Simulation summary

1. Bi₆WO₁₂ (R3̄): r²SCAN calculated volume deformation potential of the band gap aV 3.12 eV, calculated direct-gap volume deformation potential aV 1.79 eV